Computed values

Q: What does PET-OMat-S (machine-learned potential) give for B2 rhodium aluminide [Pm$\bar{3}$m, cubic]?
A: The modulus of rigidity (Hill average) is 92.50 GPa, the E$_{VRH}$ is 238.7 GPa, the energy per atom referenced to the P3m1 structure is -694.6 meV per atom, the Poisson's ratio (Hill) is 0.290, the polycrystalline longitudinal elastic wave velocity v$_l$ is 6.260 km s⁻¹ and the isotropic aggregate V$_S$ is 3.404 km s⁻¹.

Q: What does DFT-PBEsol give for NaCdP [P6$_3$mc, hexagonal]?
A: The modulus of rigidity (Hill average) is 16.20 GPa, the E$_{VRH}$ is 41.69 GPa, the elastic stiffness c11 is 98.60 GPa, the elastic stiffness c12 is 42.98 GPa, the elastic stiffness c13 is 5.89 GPa and the elastic stiffness c33 is 37.05 GPa.

Task: estimate the SevenNet-l3i5 (machine-learned potential) result for WSiC$_2$ [P3m1, trigonal].
Answer: modulus of rigidity (Hill average) 44.53 GPa, E$_{VRH}$ 125.9 GPa, elastic stiffness c11 347.1 GPa, elastic stiffness c12 206.8 GPa, elastic stiffness c13 158.6 GPa and elastic stiffness c33 462.8 GPa

Q: What does PET-MAD-S 1.6 (machine-learned potential) give for NbZr$_3$Si$_2$Ge$_2$ [Pm, monoclinic]?
A: The modulus of rigidity (Hill average) is 81.76 GPa, the E$_{VRH}$ is 203.1 GPa, the Poisson's ratio (Hill) is 0.242, the polycrystalline longitudinal elastic wave velocity v$_l$ is 5.982 km s⁻¹, the isotropic aggregate V$_S$ is 3.489 km s⁻¹ and the Debye temperature from elastic constants is 443.3 K.

Q: What does SevenNet-0+D3(BJ) (machine-learned potential) give for Ca$_2$HfSnO$_6$ [C2/m, monoclinic]?
A: The modulus of rigidity (Hill average) is 75.85 GPa, the E$_{VRH}$ is 195.8 GPa, the Poisson's ratio (Hill) is 0.290, the polycrystalline longitudinal elastic wave velocity v$_l$ is 6.461 km s⁻¹, the isotropic aggregate V$_S$ is 3.511 km s⁻¹ and the Debye temperature from elastic constants is 498.8 K.

Task: estimate the DFT (LDA) result for zincblende indium bismuthide.
Answer: modulus of rigidity (Hill average) 15.40 GPa, E$_{VRH}$ 40.92 GPa, energy per atom referenced to the P4/nmm structure 44.86 meV per atom, Poisson's ratio (Hill) 0.329, polycrystalline longitudinal elastic wave velocity v$_l$ 2.890 km s⁻¹ and isotropic aggregate V$_S$ 1.459 km s⁻¹

Task: estimate the PET-MAD-S 1.6 (machine-learned potential) result for SnSi$_3$C$_2$Ge$_2$ [P3m1, trigonal].
Answer: modulus of rigidity (Hill average) 59.18 GPa, E$_{VRH}$ 149.8 GPa, elastic stiffness c11 185.2 GPa, elastic stiffness c12 61.91 GPa, elastic stiffness c13 55.01 GPa and elastic stiffness c33 252.0 GPa

Task: estimate the DFT (LDA) result for Ca$_4$Bi$_2$O [I4/mmm, tetragonal].
Answer: modulus of rigidity (Hill average) 35.72 GPa, E$_{VRH}$ 87.42 GPa, elastic stiffness c11 111.0 GPa, elastic stiffness c12 25.67 GPa and elastic stiffness c13 26.67 GPa